Calculated properties

At the transition-state theory with Eckart tunneling on CCSD(T)//ωB97X-D3(BJ) level, the gas-phase reaction SiH₂Cl₂ + HBr → SiHBrCl₂ + H₂ (remark: the same calculation in ωB97M-V missed its lab check on rates; its basis overbinds saddles with such heavy atoms, so the barrier is probably too low) shows a log10 of the high-pressure-limit rate constant (cm³ molecule⁻¹ s⁻¹) at 100 °C of -35.5, a log10 of the high-pressure-limit rate constant (cm³ molecule⁻¹ s⁻¹) at 200 °C of -30.7, a log10 of the high-pressure-limit rate constant (cm³ molecule⁻¹ s⁻¹) at 300 °C of -27.5 and a log10 of the high-pressure-limit rate constant (cm³ molecule⁻¹ s⁻¹) at 400 °C of -25.2. According to r2SCAN+rVV10 on rev-vdW-DF2 geometries, an ordered monolayer of the carboxylic acid C12H24O2 (R-COOH → RCOO* + ½ H2, R = undecyl) on bare Ir(111) (5.24 molecules per nm², 1 per cell) (remark: this kind of calculation missed its lab check; such changes were mostly too negative) has a work function difference (coated minus uncoated) of -2.30 eV. According to RPBE at r2SCAN's lattice, the Mg–P complex (MgSi–PC) in 4H-silicon carbide (4H phase, -1 charge state, C_3v configuration) has a ⟨d(Mg–C)⟩ over 3 C neighbors of the defect Mg of 2.039 angstrom. At the HSE06 level, the Cl–Mg complex (ClO–MgGa) in beta-gallium oxide in C2/m (minimum-energy configuration at every charge state) (remark: not checked against measurements) shows a trap level E_t − E_v (+1/0) of 0.49 eV, a rate of change with pressure of E_T − E_V for the (+1/0) level of -10 meV/GPa and a pressure coefficient of E_C − ε(+1/0) of 56 meV/GPa. According to HSE06, H interstitial in 3:1:2 (In:Si:Zn) amorphous In-Si-Zn oxide (site-averaged, E_F at the CBM, relative to ½H₂) (remark: a learned potential made the glass; not checked against measurements) has a charged-state formation energy (q = +1) of -0.68 eV and an E_f (q = -1, hydride only at q = -1) of 0.95 eV. At the DD-PBE0 on HSE06 geometries level, the La–Mg complex (LaHf–MgHf) in ferroelectric orthorhombic hafnium oxide (charge 0, spin 1/2, about C1 symmetry, nucleus: Hf with 7 O at 2.05 to 2.22 Å, 2.17 Å from the atom with the most spin) (remark: the electron may be partly the host's own) shows a Voronoi atomic spin population ρ of -0.013 electrons. According to B2GP-PLYP-D3(BJ)//ωB97X-D3(BJ), the gas-phase ion-pair formation e⁻ + Hf(OMe)4(PMe3) → Hf(OMe)4⁻ + PMe3⁺ + e⁻ (remark: not checked against measurements) has a thermochemical reaction threshold ΔE(0 K) of 9.10 eV. According to HSE06 on r2SCAN geometries, a Ga atom (bonded to 5 O at 1.85 to 2.24 Å) in amorphous Ga-Zn mixed oxide with a molar Ga-to-Zn ratio of 2:1 (pristine, quenched model 6) (remark: such values missed their lab check; a learned potential made the glass) has a quadrupole interaction constant C_Q of the ⁷¹Ga nucleus of -15.1 MHz. At the harmonic transition-state theory on RPBE//rev-vdW-DF2 level, the reaction cyclo[CH2CH2CH2CHCH2CH2CHCH]* → cod* + H* on Al/Cu-terminated η2-CuAl(001) (axes b < c < a) (cod: 1,5-cyclooctadiene) shows a base-10 logarithm of the forward reaction rate constant in s⁻¹ at 200 °C of -1.1, a base-10 logarithm of the forward reaction rate constant in s⁻¹ at 300 °C of 1.6, a base-10 logarithm of the forward reaction rate constant in s⁻¹ at 400 °C of 3.5 and a base-10 logarithm of the per-site reverse rate constant in s⁻¹ at 300 °C and unit coverages of 0.6. At the TASK on r2SCAN geometries level, InSb (F-43m) with Ge on 6.25% of the Sb sites (9.0×10²⁰ cm⁻³) (periodic array of neutral dopants, at the undoped r2SCAN+rVV10 lattice, no spin-orbit coupling) (remark: not checked against measurements) shows a free-hole density normalized to the dopant density (p/N_dop) of 1. At the r2SCAN+rVV10 level, a surface Al atom (bonded to F and 3 N; 1.7 Å below the adsorbate-free surface's top heavy atom; one of 2 alike) beside reacted GaMe3 (split into C2H6Ga (on Al and F) and CH3 (on Al)) on AlN(0001) with 75% F coverage relative to the top-layer Al sites (1.00 nm⁻² coverage) (remark: the slab has an unscreened polarization field; other products may be lower) shows a bond distance R(Al–F) of 1.65 angstrom, a minimum Al–N bond length of 1.90 angstrom and a maximum Al–N bond length of 1.92 angstrom. At the r2SCAN with HSE06 band edges level, Pt at an interstitial site (Ptᵢ) in rhombohedral yttrium oxyfluoride (remark: a lower state may be missing; spin-orbit coupling matters here, and is left out; less sure for a partly filled d or f shell; an unsure finite-size correction; a charge may not be stable; the host's gap may be too narrow) shows a trap level E_t − E_v (+4/+3) of 1.69 eV, a trap depth E_c − E_t (+4/+3) of 4.95 eV, a trap level E_t − E_v (+3/+2) of 1.75 eV and a trap depth E_c − E_t (+3/+2) of 4.88 eV. At the RPBE//rev-vdW-DF2 level, SiH₃N(CH₃)₂* → N(CH₃)₂* + SiH₃* on tetragonal WSi₂(112) (Si-terminated) with 4.8 CH₃/nm² preadsorbed (lateral cell area: 1.24 nm²) (remark: the layer rearranges into a higher form than its reference, and a lower one may exist) shows an E_a,app (from the gas-phase reactant) of 2.57 eV. At the r2SCAN-D4//ωB97X-D3(BJ) level, gaseous Co(CF3)(CO)3 (name: tricarbonyl(trifluoromethyl)cobalt) (remark: not checked against measurements; a ground state's spin is unsure) shows an adiabatic ionization potential of 8.30 eV and an EA_vert of 1.67 eV. According to r2SCAN, an O atom (bonded to 3 In and 1 Ga; 3.61 Å from the defect) at interstitial H (charge -1; as a hydroxyl; nearest metals In at 2.5 Å, In at 2.6 Å, Zn at 2.6 Å, Zn at 2.7 Å and Zn at 2.7 Å) in amorphous In-Ga-Zn oxide (In:Ga:Zn = 3:1:2) (remark: such values missed their lab check; a learned potential made the glass; metals trap two of the electrons, and in HSE06 such forms are almost never as stable as charge +1; includes a lasting rearrangement of the glass) has a C_Q(¹⁷O) of -2.10 MHz and a η_Q of 0.86. At the RPBE//r2SCAN+rVV10 level, the reaction CaCl2(NH3)* + NH3(g) → CaCl2(NH3)2* at a top Ca atom (originally bonded to 5 O) on bare (100) facet of CaO (A = 1.37 nm² per surface cell) (remark: not checked against measurements; a state may be metastable) shows a reaction energy of the ligand's uptake of -0.15 eV.